First-principles data

formula, symmetry, case, functional, remark, result
HgZnS2, #160, "(11-20) surface, 8.1 Å thick film", PBE, -, average nearest-neighbour interatomic distance 2.365 angstrom; slab thickness between the outermost nuclei 6.766 angstrom; shortest interatomic distance 2.291 angstrom
bismuth niobate, #13, "(010) surface, 17.2 Å thick film", PBE, -, average nearest-neighbour interatomic distance 1.987 angstrom; slab thickness between the outermost nuclei 16.09 angstrom; shortest interatomic distance 1.817 angstrom
InGaSe2, #186, "2D sheet, 1L", PBE+D3(BJ), -, average nearest-neighbour interatomic distance 2.573 angstrom; thickness between the outermost atoms 5.133 angstrom; a 3.891 angstrom
Cu2InScO4, #164, "(11-20) surface, 8.3 Å thick film", PBE, -, average nearest-neighbour interatomic distance 1.906 angstrom; slab thickness between the outermost nuclei 6.762 angstrom; shortest interatomic distance 1.832 angstrom
2H-tin disulfide, #164, "2D sheet, 2-layer-thick film", PBE+D3(BJ), -, average nearest-neighbour interatomic distance 2.584 angstrom; thickness between the outermost atoms 8.790 angstrom; average layer spacing d_avg 5.824 angstrom
WTe2, Pmn21, "sheet, 1 layer", PBE+D3(BJ), -, average nearest-neighbour interatomic distance 2.742 angstrom; thickness between the outermost atoms 4.178 angstrom; a 3.443 angstrom; unit-cell parameter b 6.266 angstrom
HfCuGe, #139, "(001) surface, 20.0 Å thick film", PBEsol, -, average nearest-neighbour interatomic distance 2.594 angstrom; slab thickness between the outermost nuclei 17.51 angstrom; shortest interatomic distance 2.522 angstrom
iron, #225, "(110) surface, 7.2 Å thick film", PBEsol, doubtful, average nearest-neighbour interatomic distance 2.289 angstrom; slab thickness between the outermost nuclei 5.736 angstrom; shortest interatomic distance 2.279 angstrom
TiS, P63/mmc, "(10-10) surface, 5.6 Å film", PBE, -, average nearest-neighbour interatomic distance 2.423 angstrom; slab thickness between the outermost nuclei 4.726 angstrom; shortest interatomic distance 2.406 angstrom
B4N2PAs, P3m1, "(11-20) surface, 5.9 Å film", PBE, "doubtful: the cells may differ in a second way, such as a distortion that only some of them made, so their differences needn't come from the stated change", average nearest-neighbour interatomic distance 1.585 angstrom; slab thickness between the outermost nuclei 8.308 angstrom; shortest interatomic distance 1.464 angstrom
Ga2CS, #160, "(11-20) surface, 7.0 Å thick film", PBEsol, -, average nearest-neighbour interatomic distance 2.055 angstrom; slab thickness between the outermost nuclei 5.676 angstrom; shortest interatomic distance 1.920 angstrom
ilmenite-type zinc metastannate, -, "(0001) surface, 14.3 Å thick film", PBE, -, average nearest-neighbour interatomic distance 2.021 angstrom; slab thickness between the outermost nuclei 12.21 angstrom; shortest interatomic distance 1.913 angstrom
B1 lanthanum monoselenide, -, "(110) surface, 8.5 Å thick film", r2SCAN, -, average nearest-neighbour interatomic distance 2.986 angstrom; slab thickness between the outermost nuclei 6.595 angstrom; shortest interatomic distance 2.920 angstrom
Ga3AlN4, #8, "(010) surface, 4.8 Å thick film", PBE, -, average nearest-neighbour interatomic distance 1.868 angstrom; slab thickness between the outermost nuclei 3.311 angstrom; shortest interatomic distance 1.806 angstrom
HfSnSe2Te2, #6, "2D sheet, 2-layer-thick film", r²SCAN+D3(BJ), -, average nearest-neighbour interatomic distance 2.734 angstrom; thickness between the outermost atoms 10.16 angstrom; average layer spacing d_avg 6.660 angstrom
Hg3Zn2CdS3Se3, P31m, "(10-10) surface, 6.2 Å film", r2SCAN, -, average nearest-neighbour interatomic distance 2.388 angstrom; slab thickness between the outermost nuclei 4.619 angstrom; shortest interatomic distance 2.247 angstrom
WMo3N2, #44, "(100) surface, 4.2 Å thick film", PBE, -, average nearest-neighbour interatomic distance 2.098 angstrom; slab thickness between the outermost nuclei 2.533 angstrom; shortest interatomic distance 2.066 angstrom
Ge2SSe, #26, "2D sheet, 2-layer-thick film", rev-vdW-DF2, -, average nearest-neighbour interatomic distance 2.478 angstrom; thickness between the outermost atoms 7.990 angstrom; average layer spacing d_avg 5.381 angstrom
silver selenide, #63, "(010) surface, 15.5 Å thick film", PBEsol, -, average nearest-neighbour interatomic distance 2.517 angstrom; slab thickness between the outermost nuclei 15.14 angstrom; shortest interatomic distance 2.481 angstrom
Ta4N5, #87, "(001) surface, 4.3 Å thick film", PBE, -, average nearest-neighbour interatomic distance 2.115 angstrom; slab thickness between the outermost nuclei 2.645 angstrom; shortest interatomic distance 2.100 angstrom
B4 magnesium sulfide, -, "(10-10) surface, 10.5 Å thick film", r2SCAN, -, average nearest-neighbour interatomic distance 2.384 angstrom; slab thickness between the outermost nuclei 8.377 angstrom; shortest interatomic distance 2.319 angstrom
Ta3Br8, #164, "2D sheet, 1L", PBE+D3(BJ), -, average nearest-neighbour interatomic distance 2.630 angstrom; thickness between the outermost atoms 3.803 angstrom; a 7.041 angstrom
L21 CrRu2Si, -, "(110) surface, 8.3 Å thick film", PBEsol, not the ground state, average nearest-neighbour interatomic distance 2.475 angstrom; slab thickness between the outermost nuclei 6.286 angstrom; shortest interatomic distance 2.404 angstrom
Sc2GaAl3N6, #12, "(100) surface, 4.5 Å thick film", PBE, -, average nearest-neighbour interatomic distance 2.012 angstrom; slab thickness between the outermost nuclei 3.214 angstrom; shortest interatomic distance 1.925 angstrom
HfWCo2Si2, #26, "(010) surface, 7.1 Å thick film", PBE, -, average nearest-neighbour interatomic distance 2.400 angstrom; slab thickness between the outermost nuclei 5.835 angstrom; shortest interatomic distance 2.285 angstrom
beta-sodium disulfide, -, "(11-20) surface, 9.0 Å thick film", PBE, -, average nearest-neighbour interatomic distance 2.470 angstrom; slab thickness between the outermost nuclei 6.764 angstrom; shortest interatomic distance 2.164 angstrom
Ag2NiSn, #129, "(100) surface, 8.3 Å thick film", PBEsol, -, average nearest-neighbour interatomic distance 2.636 angstrom; slab thickness between the outermost nuclei 6.543 angstrom; shortest interatomic distance 2.507 angstrom
TiCo2Al2, I4mm, "(110) surface, 6.0 Å film", PBEsol, -, average nearest-neighbour interatomic distance 2.407 angstrom; slab thickness between the outermost nuclei 4.240 angstrom; shortest interatomic distance 2.370 angstrom
TiMoCu2, #31, "(010) surface, 9.6 Å thick film", PBE, -, average nearest-neighbour interatomic distance 2.540 angstrom; slab thickness between the outermost nuclei 7.906 angstrom; shortest interatomic distance 2.444 angstrom
wurtzite CdTe, P63mc, "(10-10) surface, 7.9 Å film", PBEsol, -, average nearest-neighbour interatomic distance 2.753 angstrom; slab thickness between the outermost nuclei 5.880 angstrom; shortest interatomic distance 2.711 angstrom
In2SeS, #186, "2D sheet, 3-layer-thick film", r²SCAN+D3(BJ), -, average nearest-neighbour interatomic distance 2.582 angstrom; thickness between the outermost atoms 21.89 angstrom; average layer spacing d_avg 8.333 angstrom
TiCoSi, #62, "(010) surface, 7.3 Å thick film", PBEsol, -, average nearest-neighbour interatomic distance 2.311 angstrom; slab thickness between the outermost nuclei 5.910 angstrom; shortest interatomic distance 2.226 angstrom